theta-Al2O3 (C2/m); Boltzmann equation in r²SCAN; wave-like tunneling fraction of the lattice thermal conductivity at 300 K from the Boltzmann transport equation with r2SCAN 1.15 %; highest-to-lowest directional ratio of lattice thermal conductivity κ_l at 300 K obtained by solving the BTE with r2SCAN force constants 1.78; lattice contribution to the thermal conductivity along the least conducting axis at 300 K, calculated by solving the BTE with the r²SCAN functional 28.46 W m⁻¹ K⁻¹; mean phonon Γ/ω at 300 K (r2SCAN BTE) 0.69 %; isotropic average of the lattice thermal conductivity at 300 K at the r2SCAN level 38.2 W m⁻¹ K⁻¹; vs experimental value: Al2O3 (α, R-3c): thermal conductivity = 40 W/(m K) (approximate)
orthorhombic CaNbO3; DFT-r2SCAN; reflectance contrast between polarisations at 633 nm 35 points; mean imaginary relative permittivity ε″ due to interband transitions in the 800–2500 nm range 1.9; spectrally averaged (700–1350 nm) volume-normalised absorption of a small nanosphere in water 44.4 μm² per μm³; spectrally averaged (400–700 nm) volume-normalised absorption of a small nanosphere in water 6.9 μm² per μm³
CoRuSe4 (P2_1/c); DFT-r2SCAN; B_0 111 GPa
Cu4HfTe4 (P-43m); DFT-r2SCAN; mass density 7.02 g/cm³; signed distance to the hull of all other phases (positive above) 57 meV/atom; E_coh per atom 3.79 eV per atom
Nb5CuSn3 (P6_3/mcm); DFT-r2SCAN; E_f -0.17 eV per atom
LiGaMo2O8 (P-1); DFT-r2SCAN; B_0 61 GPa
LaMoO4 (P2_1/c); DFT-r2SCAN; volume 18.0 A^3/atom
SrZnBi2 (I4/mmm), (114) surface; r²SCAN+rVV10; γ_surf 0.68 J m⁻²